Formula	Space group	Functional	Energy above hull [meV/atom]	Cohesive energy [eV/atom]	Density [g/cm³]
rhombohedral Cs4RbK3H8	No. 166	r2SCAN+rVV10	18	1.87	2.86